Computed values

## WF6 [Pnma]
r²SCAN + spin-orbit coupling results
SOC-corrected r2SCAN band gap: 5.44 eV